At the binary-encounter-Bethe (BEB) theory on Hartree-Fock orbitals with an ωB97M-V threshold level, gaseous ReO(OH) (name: hydroxooxorhenium) (remark: not checked against measurements; Hartree-Fock's electronic state may differ from DFT's) shows a total EI cross section (70 eV) of 7.87 Å², a total EI cross section (100 eV) of 7.89 Å², a total EI cross section (200 eV) of 6.61 Å², a total EI cross section (500 eV) of 4.08 Å² and a total EI cross section (1000 eV) of 2.52 Å². At the LAK + a wind-force scattering model level, the vacancy-mediated Al self-diffusion jump in AlHf (Cmcm, no. 63) (jump vector (0, 0.14, 0.5) in fractional coordinates, jump length 2.62 Å) (remark: the same calculation in r2SCAN missed its lab check; its sign is often wrong in transition metals) shows a K (= Z*w·ρ, j ∥ jump direction, negative along the electron flow) of -79 μΩ·cm.